Calculated properties

Calculations on Al6NbZr in P4/mmm with r2SCAN meta-GGA yield an E_f of -0.48 eV per atom.
Calculations on Fm-3m Au (100)/Fm-3m TbAs (100) with r2SCAN+rVV10 yield a work of interfacial separation of 1.69 J/m^2, a minimum interfacial distance of 2.65 Å and a work function of Au minus that of TbAs of 1.18 eV.
Calculations on P63/mmc Os (10-10)/Im-3m Fe (100) with r2SCAN+rVV10 yield a work of interfacial separation of 5.57 J/m^2, a minimum interfacial distance of 2.45 Å and a work function of Os minus that of Fe of 1.26 eV.
With r2SCAN+rVV10 with HSE06 band edges, we obtain for Pa-3 SrN2O6(100) on Pm-3m SrTiO3(100) a barrier height for holes going from SrN2O6 to SrTiO3 of -1.29 eV and a barrier height for electrons going from SrTiO3 to SrN2O6 of 1.16 eV.